First-principles data

AsInPd5 (P4/mmm, #123), r2SCAN structure
functional: HSE06 + Boltzmann transport with a constant mean free path
remark: not checked against measurements
transverse orbital magnetoresistance Δρ/ρ (averaged over three axes, with field times mean free path at 100 T nm): 1.3 %
transverse orbital magnetoresistance Δρ/ρ (averaged over three axes, with field times mean free path at 1000 T nm): 40 %
longitudinal orbital magnetoresistance Δρ/ρ (averaged over three axes, with field times mean free path at 100 T nm): 0.29 %
longitudinal orbital magnetoresistance Δρ/ρ (averaged over three axes, with field times mean free path at 1000 T nm): 10 %

(0001)-oriented GaN with OH (θ = 0.75) and H2O (θ = 0.25) on separate top Ga atoms, after F-for-OH substitution at an areal density of 8.6 × 10¹⁴ cm⁻², reaction OH(surface) + HF(g) → F(surface) + H2O(g), 1.05 nm² cell
functional: rev-vdW-DF2//r2SCAN+rVV10
remark: not checked against measurements; the polar slab has an unscreened field; the starting surface has a lower form
mean reaction energy (from zero up to this coverage): -0.17 eV
mean reaction energy (from 5.7 per nm² up to this coverage): -0.04 eV

bare W(110) versus amorphous Si3N4 with 4.3 NH2 and 4.3 NH per nm², initial uptake of tetrakis(dimethylamido)hafnium after the inhibitor aniline (100 Pa; a layer with a one-molecule gap in each cell wherever it stays), precursor at 10 Pa
functional: transition-state theory on r2SCAN+rVV10 (no better than guessing on published processes)
remark: this method missed its lab check on sticking probabilities; first steps on ideal surfaces, not a film's selectivity; one patch of a glass that a learned potential made; the slab has a lower form; this approach missed its lab check on selectivity; uptake on W(110) may be too high
log10 of the uptake rate on W(110) over that on Si3N4 (150 °C): 0.8
log10 of the uptake rate on W(110) over that on Si3N4 (250 °C): 2.3
log10 of the uptake rate on W(110) over that on Si3N4 (350 °C): 3.5

free-standing 2H-MoS2 monolayer with H at the S site
functional: r2SCAN+rVV10
remark: not checked against measurements
formation energy when neutral (from H2 gas and α-S): 2.61 eV

amorphous In-Ga-Zn oxide (In:Ga:Zn = 4:1:1), O atom (bonded to 2 In, 1 Ga and 1 Zn; 3.30 Å from the defect) at interstitial H (charge +1; as a hydroxyl; nearest metals Ga at 2.4 Å, In at 2.6 Å, In at 2.6 Å, In at 2.9 Å and Ga at 3.2 Å)
functional: r2SCAN meta-GGA
remark: not checked against measurements; a learned potential made the glass; without the cell's charged background, about 0.2 eV higher per unit of positive charge; with the core hole its sign may differ
initial-state O 1s binding-energy shift (relative to its element's mean in the defect-free film): 0.20 eV
initial-state O 1s binding-energy shift (relative to the same atom without the defect): -0.01 eV

amorphous oxide of In and Zn in the atomic ratio 1:5, O atom (bonded to 1 In and 3 Zn; 3.12 Å from the defect) (the lower in coupling of 2 such) at an O vacancy (charge 0; the missing O was bonded to 3 In; nearest metals In at 1.8 Å, In at 1.9 Å, In at 2.3 Å, Zn at 3.1 Å and Zn at 3.2 Å)
functional: r2SCAN meta-GGA
remark: such values missed their lab check; a learned potential made the glass
quadrupole coupling C_Q of ¹⁷O: -2.54 MHz
field-gradient asymmetry η: 0.25

bare β-Ga2O3(010), surface Ga atom (bonded to 5 O; 1.7 Å below the adsorbate-free surface's top heavy atom) beside the adsorbed product of the step HfCl4 → HfCl3* + Cl*, coverage 0.73 per nm²
functional: PBEsol ΔSCF on r2SCAN+rVV10 geometries
remark: its lab check passed, but had no case like this; the surface is metastable, as it has a lower form; the product may have lower forms
core-level Ga 2p3/2 binding-energy shift (relative to the substrate's own line): 0.75 eV

one F atom replacing one O atom in amorphous Ga-Zn oxide (Ga:Zn atomic ratio 1:2), at an O site originally bonded to Zn at 1.90 Å, Zn at 1.92 Å, Zn at 1.95 Å, Zn at 2.04 Å
functional: HISS
remark: a learned potential made the glass; not checked against measurements; one site in one model
reaction energy of filling the O vacancy (negative if favourable) (from ½F2, charge 0 when empty and +1 when filled, Fermi level at the conduction band minimum): -3.97 eV
reaction energy of filling the O vacancy (negative if favourable) (from ½F2, charge +2 when empty and +1 when filled, Fermi level at the conduction band minimum): -5.29 eV

NbOI2-type monolayer of NbOCl2 in its polar form, doped by two symmetric gates, carriers at 300 K, atoms held fixed
functional: r2SCAN+rVV10
remark: not checked against measurements; rough if the carriers fill a light pocket
Fermi level minus the valence band maximum with 10×10¹³ holes per cm²: 16 meV
Fermi level minus the valence band maximum with 3×10¹³ holes per cm²: 54 meV
Fermi level minus the valence band maximum with 1×10¹³ holes per cm²: 83 meV
Fermi level minus the conduction band minimum with 1×10¹³ electrons per cm²: 17 meV
Fermi level minus the conduction band minimum with 3×10¹³ electrons per cm²: 77 meV

isolated Cs atom on a suspended pristine 1H-MoS2 monolayer
functional: RPBE on r2SCAN+rVV10 geometries
remark: the same calculation in r2SCAN+rVV10 missed its lab check
binding energy (at its deepest site, against the free atom, positive if bound): 1.38 eV
energy relative to the free atom (at the transition state for passing through): 12.74 eV

gaseous SnBr2I, name: dibromoiodotin
functional: ωB97M-V without VV10//ωB97X-D3(BJ)
remark: not checked against measurements
mean static electronic polarizability: 18.8 Å³

cluster of 2 W atoms on Al(111), lowest form found, including any reaction with the surface
functional: RPBE
remark: the same calculation in r2SCAN+rVV10 missed its lab check; includes a reaction with the surface
binding energy per atom against isolated adatoms (positive if bound): 1.25 eV
energy to detach one atom as an isolated adatom: 2.50 eV
energy per atom relative to the bulk metal: 2.79 eV
binding energy per atom against free atoms (positive if bound): 4.87 eV

Br⁻ + GaO⁺ ion-pair channel of gas-phase GaOBr under electron impact
functional: CCSD(T)//ωB97X-D3(BJ)
remark: not checked against measurements
thermochemical threshold energy at 0 K: 9.97 eV

free-standing HfO2 slab (parent phase: polar orthorhombic Pca21, orientation: (011), cation layers: 8), polar axis c, with 2 H2O taken up on each face per 37 Å² cell
functional: one-shot HSE06 on r2SCAN+rVV10 orbitals and geometries
remark: not checked against measurements; sensitive to the arrangement of H; the k-mesh can miss a band edge
electron affinity (from the bulk band edge, polarization's positive face): -0.83 eV
electron affinity (from the bulk band edge, polarization's negative face): 1.61 eV

dissociative electron attachment to gas-phase ReO3Br yielding O⁻ and ReO2Br
functional: B2GP-PLYP-D3(BJ)//ωB97X-D3(BJ)
remark: not checked against measurements
thermochemical threshold energy at 0 K: 4.81 eV

amorphous indium gallium zinc oxide with an atomic ratio of In:Ga:Zn = 1:2:1, O atom (bonded to 1 Ga and 2 Zn; to 2 Ga and 1 Zn without the defect; 3.40 Å from the defect) at interstitial H (charge +1; as a hydroxyl; nearest metals Ga at 2.4 Å, Ga at 2.4 Å, Ga at 2.7 Å, Ga at 2.8 Å and Ga at 3.2 Å)
functional: HSE06 on r2SCAN geometries
remark: such values missed their lab check; a learned potential made the glass; includes a lasting rearrangement of the glass
quadrupole coupling C_Q of ¹⁷O: -3.18 MHz

Ge, substitutional mercury (Hg(Ge)), net spin 1 μB at charge -1 and 0 μB at charge -2
functional: DD-r2SCAN + one-dimensional multiphonon theory with HSE06 coupling
remark: other routes probably dominate; such values missed their lab check badly, and real capture can be far faster
direct multiphonon capture cross-section at 300 K (electron capture at charge -1): 3.5e-23 cm²

the reaction Ir(CH2CHCH2)* + H* → Ir* + CH3CHCH2* on Ir(211)
functional: harmonic transition-state theory on RPBE//rev-vdW-DF2
remark: only an estimate, as no saddle converged
log10 of the forward rate constant in s⁻¹ (200 °C, per site at unit coverages): 1.9
log10 of the forward rate constant in s⁻¹ (300 °C, per site at unit coverages): 3.8
log10 of the forward rate constant in s⁻¹ (400 °C, per site at unit coverages): 5.2
log10 of the backward rate constant in s⁻¹ (300 °C, per site at unit coverages): 9.5

w-GaN:Lu with Lu at 16.7% of cation sites, (0001) film at 0% biaxial strain, one quasi-random Ga40Lu8N48 cell
functional: r2SCAN+rVV10
volume per cation site: 24.14 Å³
c/a ratio: 1.602
mean internal parameter u: 0.3811
mean in-plane stress (positive if tensile): 0.0 GPa

rearranged form of amorphous InGaZnO4 with OH, after adsorbing 5.2 HF per nm², removal of one surface atom as ZnF2(g), 1.16 nm² cell
functional: r2SCAN+rVV10
remark: not checked against measurements; a rebuilt layer, which a real surface needn't reach; an upper bound; one patch of a glass that a learned potential made
removal energy (at the easiest site found, with any ligands taken from the surface): 3.69 eV

gas-phase reaction of CuCl with CH3OH giving the oxidative-addition product CuH(CH3O)Cl
functional: transition-state theory with Eckart tunneling on ωB97M-V//ωB97X-D3(BJ)
remark: this method missed its lab check on rates; needs a change of spin, so may be far slower; may be far slower at low pressure; the pair may be trapped as a complex; a path in another spin may be far faster
log10 of the rate constant in cm³ molecule⁻¹ s⁻¹ (100 °C, triplet path, high-pressure limit): -51.3
log10 of the rate constant in cm³ molecule⁻¹ s⁻¹ (200 °C, triplet path, high-pressure limit): -43.1
log10 of the rate constant in cm³ molecule⁻¹ s⁻¹ (300 °C, triplet path, high-pressure limit): -37.7
log10 of the rate constant in cm³ molecule⁻¹ s⁻¹ (400 °C, triplet path, high-pressure limit): -33.9

cleavage of the Si–N bond of the silicon nitride cluster model Si(NH2)(OH)2-N(SiH3)2 by HF in aqueous solution, 3 further explicit waters, etchant at 1 mol/L, associative path
functional: PBE0-D3(BJ)/SMD//B3LYP-D4
remark: this method missed its lab check; probably overstates the barrier, as another protonated group would leave first; a lower path may exist; ωB97M-V's Si-N barriers are far below those from measured etch rates
Gibbs energy barrier at 25 °C (largest rise from the reactants or any minimum reached first): 68.4 kJ/mol
log10 of the Eyring rate per bond in s⁻¹ (25 °C, 1 mol/L of etchant): 0.8

reaction MoO(OH)N* → MoO2N* + H* on β-Mo2N(001)
functional: non-spin-polarized r2SCAN+rVV10//rev-vdW-DF2
remark: the same calculation in rev-vdW-DF2 missed its lab check; these minima needn't be the lowest
forward barrier from the local minimum just before the transition state: 1.018 eV
reverse barrier from the local minimum just after the transition state: 0.716 eV

clean Pt(111) surface, HfCl4 adsorbed on a full inhibitor layer of bis(dimethylamino)dimethylsilane (bound by SiMe2(NMe2)2 → SiC6H17N2* + ½ H2; 1.2 per nm²), 1.67 nm² cell
functional: rev-vdW-DF2//r2SCAN+rVV10
remark: not checked against measurements
molecular adsorption energy (negative if bound): -2.33 eV